Simulation summary

1. EuIrAl4Si2 (space group P4/mmm, tetragonal): r²SCAN absorption cross section per particle volume (C_abs/V) for a small sphere immersed in water, 400 to 700 nm 13 μm²/μm³, absorption cross section per particle volume (C_abs/V) for a small sphere immersed in water, 700 to 1350 nm 5.5 μm²/μm³
2. Cs2CuVSe4 (space group Fddd, orthorhombic): r2SCAN+rVV10 electron DOS effective mass 3.5 m₀, electron effective density of states (Nc) at room temperature 1.7e+20 cm^-3, energy offset of the second conduction band from the first 0.00 eV, valence-band hole effective mass 1.9 m₀, DOS effective mass m*_DOS (holes) 5.6 m₀, effective density of states in the valence band at room temperature 3.3e+20 cm^-3
3. BaV(PO4)2 (space group P-1, triclinic): r2SCAN+U V local moment 0.81 μB
4. YAtBr2 (space group C2/m): r2SCAN+rVV10 electron effective mass parallel to the layers 0.85 m₀, electron DOS effective mass 0.96 m₀, electron effective density of states (Nc) at room temperature 2.3e+19 cm^-3, energy offset of the second conduction band from the first 0.33 eV, valence-band hole effective mass 3.4 m₀, hole mass m_h along the layers 3.9 m₀
5. Ba3H2As4O14 (space group C2/c, monoclinic): r²SCAN shortest H–O bond length 1.00 Å, shortest As–O bond length 1.65 Å, shortest Ba–O bond length 2.66 Å
6. KInCr2O8 (space group R-3, rhombohedral): r²SCAN average volume per atom 14.3 Å3/atom
7. SrIrIn4 (space group Cmcm, orthorhombic): r²SCAN ε_2 at 0.5 eV excluding the intraband (Drude) term 97, ε_2 at 0.75 eV excluding the intraband (Drude) term 59, ε_2 at 1 eV excluding the intraband (Drude) term 41, ε_2 at 1.25 eV excluding the intraband (Drude) term 29, ε_2 at 1.5 eV excluding the intraband (Drude) term 24, ε_2 at 2 eV excluding the intraband (Drude) term 19
8. Mg2RuIn (space group Imm2, orthorhombic): r²SCAN electric field gradient V_zz at Ru 4.65 ×10²¹ V/m², asymmetry parameter of the electric field gradient at Ru 0.12, absolute value of the nuclear quadrupole coupling constant of ruthenium 51.8 MHz, highest nuclear quadrupole resonance frequency of ruthenium 15.5 MHz, electric field gradient V_zz at In -7.92 ×10²¹ V/m², asymmetry parameter of the electric field gradient at In 0.08